First-principles data

FeNi5 [P4/mmm], (101) surface, 11.9 Å film | SOGGA | workfunction 4.66 eV
Hf4Se7Te [P3m1], P substituting for Se (site 4 of 7), 1 in 21 | r2SCAN+D3(BJ) | energy of substitution 2.16 eV
monoclinic Ba3Si2As4 [C2/c], (001) facet, thickness t = 6.5 Å | GGA-PBEsol (remark: doubtful: this method may have relaxed the cell to another structure than the given one) | conduction band minimum below the vacuum level 3.16 eV
orthorhombic Fr3RbCu4 [Pmmm] | HSE06 hybrid DFT | calculated band gap 0.00 eV
orthorhombic Y2Ge3 [Immm] | DFT-LDA | N(E) within ~0.4 eV of E_F 0.367 states/eV per atom
tetragonal FeCo3Ga2 [P4/mmm], Mn substitutional on Fe, 1/4 substitution | PBEsol+DMFT | long-time d-shell moment in the paramagnet (maximum over sites) 3.365 μ_B | maximum equal-time d-shell moment 3.566 μ_B
triclinic Sr3PtSn3 [P-1], neutral interstitial N atom, 28-site supercell, all Δμ = 0 relative to the elemental phases | HSE06 hybrid DFT (remark: doubtful: it includes the strain energy of another functional's geometry) | defect formation energy 0.71 eV
monoclinic SrMg11Pt [C2/m], Ba substitutional on Sr, 1/4 substitution | GGA-PBEsol | energy of substitution -0.03 eV
hexagonal AuCoO2 [P6_3/mmc] | r2SCAN+rVV10 | calculated band gap 0.58 eV
trigonal In2CuAu3Sn3 [P3m1], neutral In vacancy (4-fold site), periodic cell with 36 atoms | r2SCAN+SOC | N(E) within ~0.4 eV of E_F 0.355 states/eV per atom
cubic Y6Al2C [Fm-3m], (111) facet, thickness t = 22.1 Å | HISS (remark: doubtful: it includes the strain energy of another functional's geometry) | surface energy γ 1.05 J/m²
tetragonal NpAsS [P4/nmm], (100) facet, thickness t = 5.7 Å | optB86b-vdW+SOC (remark: doubtful: it includes the strain energy of another functional's geometry) | surface energy γ 1.36 J/m²
Cs3As2Cl9 [P-3m1], Ba substituting for Cs (site 2 of 2), 1 in 6 | SevenNet-0 (machine-learned potential) | energy of substitution -2.27 eV
orthorhombic BaMg5Au2 [Immm], (010) facet, thickness t = 12.4 Å | r2SCAN meta-GGA | workfunction 3.13 eV
Sr4Ca2SnGeTe8 [C2/m] | vdW-DF (remark: doubtful: it includes the strain energy of another functional's geometry) | heat of formation -1.44 eV per atom
monoclinic ScInGa2O6 [Cm] | HSE06 hybrid DFT | calculated largest energy gap near the Fermi level 3.819 eV | calculated energy of the lowest unoccupied state relative to the highest occupied state 3.819 eV
ZnFePO5 [P-1], As substituting for P, 1 in 4 | HISS (remark: doubtful) | calculated largest energy gap near the Fermi level 4.487 eV
monoclinic Na6P2SbSe7 [Cm], middle impurity pair | HSE06 hybrid DFT (remark: doubtful: it includes the strain energy of another functional's geometry) | pair association energy (negative favors association) -0.521 eV
triclinic K4PdP2S8 [P-1], O substitutional on S (site 4 of 4), 1/16 substitution | RS-DDH | calculated largest energy gap near the Fermi level 3.599 eV | calculated energy of the lowest unoccupied state relative to the highest occupied state 3.599 eV
tetragonal Pd2AgCu5 [I4/mmm] | OFR2 | N(E) within ~0.4 eV of E_F 0.350 states/eV per atom
tetragonal Ag6ZnGa [P4/mmm], Cd substitutional on Ga, 1/4 substitution | PBEsol+D3(BJ) | N(E) within ~0.4 eV of E_F 0.297 states/eV per atom
Ti2CGe MAX phase [P6_3/mmc], neutral C vacancy, periodic cell with 32 atoms | DFT-LDA | N(E) within ~0.4 eV of E_F 0.515 states/eV per atom
trigonal Zr5Si3N [P-31m] | r2SCAN meta-GGA | N(E) within ~0.4 eV of E_F 0.411 states/eV per atom
cubic Nb6RhNi [Pm-3] | r2SCAN meta-GGA | lattice parameter a 5.107 Å